First-principles data

a shorted capacitor of wurtzite Ga0.67Sc0.33N (0001) between N-ended VN(111) electrodes, 8 cation planes thick, ordered alloy with zigzag chains of the rarer cation, rock-salt VN strained to fit the film, abrupt single-domain model, at the interface that the polarization points away from by r²SCAN+rVV10 (remark: not checked against measurements; an electrode reconstructed) -> N(film)–N(electrode) contacts per unit interface area 3.5 per nm², shortest interatomic distance between nitrogen in the film and nitrogen in the electrode 1.42 Å, mean contact length d_mean between the film's nitrogen and the electrode's nitrogen 1.42 Å, number of contacts from film N to electrode V, normalized by interface area 3.5 per nm², smallest interatomic separation between film-side N and electrode-side V 1.79 Å, mean separation of film N and electrode V atoms in contact across the interface 1.79 Å